Simulation summary

Crystal & Space group & System & Theory & Remark & Result \\
\hline
Bi$_{2}$SSe$_{2}$ & R$\bar{3}$m & - & HSE06+D3 & - & lowest zone-center optical phonon frequency (negative if imaginary) 37.21 1/cm \\
Ag3AlGa2O6 & C2/m & - & r2SCAN meta-GGA & - & lowest zone-center optical phonon frequency (negative if imaginary) 84.20 1/cm; average high-frequency dielectric constant 5.476; direction-averaged n(0) 2.340 \\
L12-ordered CuAu$_{3}$ & - & +1% (110) biaxial strain & DFT (PBEsol) & - & lowest zone-center optical phonon frequency (negative if imaginary) 81.47 1/cm \\
CsBi2F7 & Cmmm & +1.5% uniaxial strain along [001] & HSE06 hybrid DFT & - & lowest zone-center optical phonon frequency (negative if imaginary) -125.5 1/cm \\
PtRhWV & Pmmm & shear strain of +1.5% between the [100] and [001] directions & HSEsol & - & lowest zone-center optical phonon frequency (negative if imaginary) 118.5 1/cm \\
Ag2HgSnS2Se2 & Fmm2 & - & PET-OMAD-S (machine-learned potential) & - & lowest zone-center optical phonon frequency (negative if imaginary) 24.00 1/cm \\
Ga5AlP4As2 & P3m1 & - & r2SCAN meta-GGA & - & lowest zone-center optical phonon frequency (negative if imaginary) 44.97 1/cm \\
InLaSi$_{2}$ & P$\bar{3}$m1 & - & DFT (PBEsol) & - & lowest zone-center optical phonon frequency (negative if imaginary) 60.30 1/cm \\
AuNbTi & P4/nmm & at 4 GPa & r2SCAN meta-GGA & - & lowest zone-center optical phonon frequency (negative if imaginary) 85.50 1/cm \\
Ag3BiSe4 & P-43m & - & DFT (PBEsol) & - & lowest zone-center optical phonon frequency (negative if imaginary) 25.04 1/cm \\
Ca$_{2}$RbKAsSb & P4mm & - & DFT-LDA & - & lowest zone-center optical phonon frequency (negative if imaginary) 42.59 1/cm \\
Ga$_{4}$InP$_{2}$As$_{3}$ & R3m & at 1 GPa & HSE06 hybrid DFT & - & lowest zone-center optical phonon frequency (negative if imaginary) 44.14 1/cm \\
GaSb2BAs4 & P3m1 & on the lattice of GaAl2BAs4 & PET-OMAD-S (machine-learned potential) & - & lowest zone-center optical phonon frequency (negative if imaginary) -45.98 1/cm \\
Pb$_{5}$Sb$_{2}$OTe & P4/mmm & - & DFT (PBEsol) & - & lowest zone-center optical phonon frequency (negative if imaginary) -101.4 1/cm \\
Al$_{2}$Si$_{2}$O$_{7}$ & C2/m & - & r2SCAN meta-GGA & doubtful: two programs disagree under PBEsol & lowest zone-center optical phonon frequency (negative if imaginary) 62.61 1/cm \\
PdSrSb & P6$_{3}$/mmc & - & DFT (PBEsol) & - & lowest zone-center optical phonon frequency (negative if imaginary) 53.10 1/cm \\
In3GaSe2S2 & R3m & - & r2SCAN+D3(BJ) & - & lowest zone-center optical phonon frequency (negative if imaginary) 19.22 1/cm \\
Nb6Mn4CoPd & I4/mmm & - & PET-OMat-S (machine-learned potential) & - & lowest zone-center optical phonon frequency (negative if imaginary) 68.15 1/cm \\
RhPdMnHf & F$\bar{4}$3m & - & HSE06 hybrid DFT & - & lowest zone-center optical phonon frequency (negative if imaginary) 126.2 1/cm \\
TiCu2Al & Fm-3m & +1.6% biaxial strain in the (001) plane, other dimensions held & EAM (force field) & - & lowest zone-center optical phonon frequency (negative if imaginary) 142.9 1/cm \\
ordered CaSe$_{0.5}$Te$_{0.5}$ & P$\bar{6}$m2 & - & HSE06 hybrid DFT & - & lowest zone-center optical phonon frequency (negative if imaginary) 68.32 1/cm \\
HgSnS$_{2}$ & P3m1 & under uniaxial strain of +1.5% in the [11$\bar{2}$0] direction, other dimensions fixed & PET-OMAD-S (machine-learned potential) & doubtful: it relaxed to a cell whose proportions differ from the given one's by over 8% & lowest zone-center optical phonon frequency (negative if imaginary) 17.13 1/cm \\
ZnCAs$_{2}$ & R$\bar{3}$m & - & PET-MAD-S 1.6 (machine-learned potential) & - & lowest zone-center optical phonon frequency (negative if imaginary) 68.71 1/cm \\
OsSrLi$_{2}$O$_{6}$ & Fm$\bar{3}$m & - & MACE-MPA-0 (machine-learned potential) & - & lowest zone-center optical phonon frequency (negative if imaginary) -239.2 1/cm \\
Zn$_{5}$HgS$_{3}$Se$_{3}$ & P3m1 & - & Stillinger-Weber (force field) & - & lowest zone-center optical phonon frequency (negative if imaginary) 36.61 1/cm \\
Sr3AlO & Pm-3m & - & r2SCAN meta-GGA & - & lowest zone-center optical phonon frequency (negative if imaginary) 83.66 1/cm \\
W4Mo3 & R-3m & - & MACE-MPA-0 (machine-learned potential) & - & lowest zone-center optical phonon frequency (negative if imaginary) 136.1 1/cm \\
GaYSc$_{2}$N$_{4}$ & R3m & - & r2SCAN+D3(BJ) & - & lowest zone-center optical phonon frequency (negative if imaginary) 93.92 1/cm; average high-frequency dielectric constant 8.837; direction-averaged n(0) 2.973 \\
Al$_{2}$Co & Cmcm & - & HSE06 hybrid DFT & - & lowest zone-center optical phonon frequency (negative if imaginary) 169.6 1/cm \\
ScYOSe$_{2}$ & P4/nmm & - & r2SCAN meta-GGA & - & lowest zone-center optical phonon frequency (negative if imaginary) 31.50 1/cm \\
In$_{2}$Au$_{5}$Ag & I4/mmm & - & r2SCAN meta-GGA & - & lowest zone-center optical phonon frequency (negative if imaginary) 12.61 1/cm \\
Ga5N3Sb2 & R3m & - & r2SCAN meta-GGA & - & lowest zone-center optical phonon frequency (negative if imaginary) -28.99 1/cm \\